First-principles data

compound & space group & method & remark & energy of formation [eV per atom] \\
\hline
ordered BaMg$_{0.5}$Cd$_{1.5}$Sb$_{2}$ & C222, No. 21 & HSE06 & - & -0.69 \\
AuI$_{2}$K$_{3}$ & I4/mmm, No. 139 & PET-MAD-S 1.6 (machine-learned potential) & - & -1.29 \\
Cu$_{4}$Pd & I4/m, No. 87 & r²SCAN+SOC & - & -0.07 \\
Pt$_{2}$RhSn$_{2}$ & P$\bar{3}$m1, No. 164 & r²SCAN+SOC & - & -0.32 \\
GeMgO$_{3}$SZn$_{2}$ & Pmm2, No. 25 & HSE06 & - & -1.37 \\
GaAlSb2 & R3m & SCAN & doubtful: it includes the strain energy of another functional's geometry & -0.18 \\
ordered Cd$_{0.5}$Zn$_{0.5}$Se$_{0.25}$S$_{0.75}$ & C2, No. 5 & PBEsol & - & -0.70 \\
AuMgPdZn & F$\bar{4}$3m, No. 216 & WC & - & -0.54 \\